Computed values

| formula | functional | remark | bond dissociation energy at 0 K [eV] |
|---|---|---|---|
| Se(CF3) → Se + CF3 (gas phase) | CCSD(T)//ωB97X-D3(BJ) | not checked against measurements | 2.58 |